Computed values

ThAuAl (P-62m) by r2SCAN+rVV10 -> energy of formation -0.66 eV/atom